Calculated properties

Calculations on F on N's site with added H near the interface of Al2O3 on GaN(0001) (Ga-face GaN(0001)/Al2O3, interface no. 1, 4.7 Å on the GaN side) with TASK (remark: one site in one model; its depth differs with its charge; the same calculation in HSE06 missed its lab check) yield a thermodynamic charge-state transition energy (+3/+1) from the valence band top of GaN of 0.89 eV.